Computed values

CdSnO$_{3}$ (cadmium tin oxide) [R32] | RPBE (remark: doubtful: it includes the strain energy of another functional's geometry) | ΔE$_{f}$: -1.2 eV/atom